Simulation summary

crystal  space group  system  method  B_0 [GPa]  measured
cubic Mn (manganese metal)  Fm-3m, cubic  -  PET-OMat-S (machine-learned potential)  75  Mn (I-43m): bulk modulus 118 GPa (293 K)
Cd2ZnTe3  Cm  Cm order  bond-order (force field)  41  -
W2MoTaS8  P-6m2  -  GFN1-xTB (tight binding)  60  -
rhombohedral Ga5AlSb6  R3, rhombohedral  -  PET-OMat-S (machine-learned potential)  44  -
3R-WS2  R3m  -  vdW-DF-cx  62  WS2 (P63/mmc): bulk modulus 61 GPa
Rb2SnF6  P-3m1  -  PBE  22  -
cubic Ta2MoCd  Fm-3m, cubic  -  PBEsol  200  -
MgZnSe2  R3m  -  PBEsol  55  -
IrCo3Si4  R3  -  MACE-MPA-0 (machine-learned potential)  252  -
Co  Fm-3m  -  PBE  217  bulk modulus 187 GPa (fcc)
monoclinic Ni4Al2BiSb  Pm, monoclinic  -  PET-OMat-S (machine-learned potential)  115  -
trigonal Al2AsSb  P3m1, trigonal  -  PET-OMat-S+D3(BJ) (machine-learned potential)  62  -
K2TaNbSe6  P4/mmm  -  LDA  76  -
orthorhombic TaNbV2N4  Pmm2, orthorhombic  -  PET-OMat-S (machine-learned potential)  330  -
tetragonal Fe5B2Ge  I4/mcm, tetragonal  -  PET-OMat-S (machine-learned potential)  171  -
Nb2W2CN  P4mm  -  PET-OMat-S (machine-learned potential)  282  -
tetragonal In2PAs  P-4m2, tetragonal  -  PBEsol  61  -
rhombohedral HgZnS2  R3m, rhombohedral  -  PBE  58  -
rhombohedral GaYN2  R3m, rhombohedral  -  PBE  118  -
tetragonal TlNiSb2  P-4m2, tetragonal  using the TlAlSb2 cell parameters  vdW-DF-cx  17  -
trigonal Hg4SeTe3  P3m1, trigonal  -  Stillinger-Weber (force field)  44  -
rhombohedral Cd6Mg2S3Se5  R3m, rhombohedral  -  PET-OMAD-S (machine-learned potential)  71  -
hexagonal SiGe  P63/mmc, hexagonal  -  RPBE  70  -
L12 Ni3Mn  Pm-3m  -  PBE  175  -